Computed values

* monoclinic ZrNbS4 (P2/m): rVV10 calculated band gap 0.00 eV
* tetragonal SrMoNO2 (P4/mmm): GGA-PBEsol calculated band gap 0.00 eV
* orthorhombic La4BiTe3 (Cmmm): HSE calculated band gap 0.00 eV
* Hf2SnGeO8 (Immm): GGA-PBEsol calculated band gap 1.98 eV
* tetragonal Na2PbSiSe4 (I-42m), with the lattice vectors of Na2BaSiSe4: HSE12s calculated band gap 2.34 eV
* rhombohedral FeCuSbAsS6 (R3): PBEsol+SOC calculated band gap 0.00 eV
* AgCd2AlSe4 (P1), P1 order with 50% unlike pairs: GGA-PBEsol calculated band gap 0.15 eV
* monoclinic Ag2CdSnSe3Te (Cm): HSE calculated band gap 0.60 eV
* Hf2Si (I4/mcm), +3% uniaxial strain along [100], other dimensions held: r²SCAN calculated band gap 0.00 eV
* rhombohedral Co4Sn (R-3m): HSE calculated band gap 0.00 eV
* monoclinic TiSn3S4Se4 (Pm), under uniaxial strain of +3% in the [010] direction, other dimensions fixed: HSE calculated band gap 0.46 eV
* hexagonal Ba2AuNiSb2 (P-6m2): r²SCAN calculated band gap 0.00 eV
* tetragonal Y4AuCd (P4/mmm): SCAN+rVV10 calculated band gap 0.00 eV
* tetragonal Y2CoNi4Si3 (P-4m2), under uniaxial strain of +2% in the [100] direction, other dimensions fixed: TPSS calculated band gap 0.00 eV
* tetragonal La2Pt2Pd2P3 (I-4m2): r²SCAN calculated band gap 0.00 eV
* R-Nb2O5 (C2/m), +2% biaxial strain in the (010) plane: HSE calculated band gap 4.03 eV [measured: unstrained Nb2O5 (phase not stated): band gap = 3.48 eV]